Calculated properties

| crystal | space group | case | theory | remark | result |
|---|---|---|---|---|---|
| bare Mo(110) surface | - | Cl atom (bonded to Si, and to Mo of the surface; one of 3 alike) of intact adsorbed SiHCl3, 0.89 nm⁻² coverage | PBEsol ΔSCF on r²SCAN+rVV10 geometries | not checked against measurements; at best metastable, as a reacted form is lower | Cl 2p3/2 binding energy shift relative to Cl bonded to Si in gas-phase SiHCl3 (work function of the adsorbate-free surface added) -1.07 eV |
| amorphous 4:2:3 indium-gallium-zinc oxide | - | Zn atom (bonded to 4 O at 1.91 to 2.06 Å), no defects, quench #3 | r²SCAN with semicore states | such values missed their lab check; a learned potential made the glass | QCC C_Q for Zn-67 -17.9 MHz |
| Ti | P63/mmc, No. 194 | tensile loading in the [0001] direction, uniaxial stress state | r2SCAN | in r2SCAN the structure is unstable, or nearly so, even before it's strained | interatomic distance for the most elongated Ti–Ti neighbor pair under 12.5% tensile strain 3.083 angstrom; interatomic distance for the most elongated Ti–Ti neighbor pair under 15% tensile strain 3.124 angstrom; interatomic distance for the most elongated Ti–Ti neighbor pair under 17.5% tensile strain 3.167 angstrom; interatomic distance for the most elongated Ti–Ti neighbor pair under 20% tensile strain 3.211 angstrom; interatomic distance for the most elongated Ti–Ti neighbor pair under 22.5% tensile strain 3.256 angstrom; interatomic distance for the most elongated Ti–Ti neighbor pair under 25% tensile strain 3.304 angstrom |
| amorphous SiO2 with 4.1×10¹⁴ OH/cm² | - | tricarbonyl(trimethylenemethane)ruthenium adsorbed on a full inhibitor layer of acetic acid (bound by AcOH + OH* → C2H3O2* + H2O; 3.4 per nm²), 1.45 nm² periodic slab model | ωB97M-V//r²SCAN+rVV10 | not checked against measurements; one patch of a glass that a learned potential made; the slab has a lower form | ΔE_ads for the molecularly adsorbed state (negative = stable) -0.66 eV |
| SrNiGe | Pnma, No. 62 | structure optimized with r2SCAN, axes chosen so that c > a > b | r²SCAN+SOC + Boltzmann transport with a constant mean free path | not checked against measurements | orbital MR (B ⊥ I, Bλ = 100 T nm, three-axis average) 2.1 %; orbital MR (B ⊥ I, Bλ = 1000 T nm, three-axis average) 52 %; three-axis-averaged longitudinal orbital magnetoresistance at Bλ = 100 T·nm 0.49 %; three-axis-averaged longitudinal orbital magnetoresistance at Bλ = 1000 T·nm 13 % |
| bare Pt(111) | - | reaction SiMe2(NMe2)2 → SiMe2(NMe2)* + NMe2* (SiMe2(NMe2)2 = bis(dimethylamino)dimethylsilane), 1.07 nm² cell | r²SCAN+rVV10 | this method missed its lab check on barriers; its electronic state is in doubt | activation barrier from the adsorbed state 1.01 eV; transition-state energy relative to the separated reactants -1.06 eV |
| ZnInGaO4 | R3m, No. 160 | Au-on-In substitution | DD-RSH-CAM | - | nearest-neighbour Au–O distance, charge state +2 2.00 angstrom; Au off-site displacement, q = +2 0.01 angstrom; nearest-neighbour Au–O distance, charge state +1 2.01 angstrom; Au off-site displacement, q = +1 0.01 angstrom; nearest-neighbour Au–O distance, charge state 0 2.02 angstrom; Au off-site displacement, q = 0 0.01 angstrom |
| perovskite polymorph of KTaO3 | - | (001)-oriented film under +3% biaxial strain, Amm2 phase, pseudocubic axes with a ≤ b | PBEsol | not checked against measurements | a-axis lattice constant 4.106 angstrom; unit-cell edge length b 4.106 angstrom; unit-cell dimension c 3.931 angstrom; volume per formula unit 66.28 Å3; average cation–anion–cation bond angle between linked octahedra 171.9 deg |